DFT results

Calculations on an O atom (bonded to 1 In, 1 Ga and 1 Zn; 2.71 Å from the defect) at an O vacancy holding one H (charge -1; as H on metal; the missing O was bonded to 2 In, 1 Ga and 1 Zn; nearest metals In at 1.7 Å, Ga at 1.8 Å, Zn at 2.3 Å, In at 2.5 Å and Zn at 3.8 Å) in amorphous In-Ga-Zn oxide (In:Ga:Zn = 4:1:1) with DFT (r2SCAN) (remark: such values missed their lab check; a learned potential made the glass; metals trap two of the electrons, and in HSE06 such forms are almost never as stable as charge +1) yield a C_Q (e²qQ/h) of ¹⁷O of 3.50 MHz and an electric field gradient asymmetry parameter of 0.48.